Calculated properties

| formula | system | functional | mean Born charge of gallium [e] | mean Born charge of zirconium [e] | mean Born charge of vanadium [e] | mean Born charge of oxygen [e] |
|---|---|---|---|---|---|---|
| (Ga, V)-codoped t-ZrO2 (P42/nmc) with dopants on 3.12% and 3.12% of cation sites, respectively | relaxed lattice parameters and positions (zero stress), one Zr30GaVO64 SQS, no configurational averaging | r2SCAN+rVV10 | 3.39 | 5.45 | 4.92 | -2.69 |